Calculations on Co6Ag3C (space group Fmmm) with r²SCAN yield a bulk modulus K of 147 GPa.
With r²SCAN, we obtain for Mn2NiAl3 (space group P-3m1) an atomic volume of 13.1 Å3/atom.